r2SCAN meta-GGA predicts that a Ga atom (bonded to 4 O at 1.83 to 1.90 Å) (the 2nd highest in coupling of 4 such) in underdense amorphous InGaZnO4 of density 5.53 g/cm³ (quenched structure 2, no defects) (remark: such values missed their lab check; a learned potential made the glass) has a nuclear quadrupole coupling constant C_Q of ⁷¹Ga of 19.9 MHz and an electric-field-gradient (EFG) asymmetry η of 0.14.
transition-state theory on HSE06-D3(BJ)//r²SCAN+rVV10 gives the reaction Si-H* + PH2(tBu) → Si-PH2* + isobutane (PH2(tBu) = (tert-butyl)phosphine) on H-terminated Si(110) (one H per top-layer Si atom) (at a gas pressure of 10 Pa, in a 1.25 nm² simulation cell) (remark: r2SCAN+rVV10 missed its lab check on sticking probabilities; from a constrained structure, not a true saddle; with estimated vibrations) a log10[k(250 °C)/s⁻¹] for the adsorbed precursor state reacting of -22.8.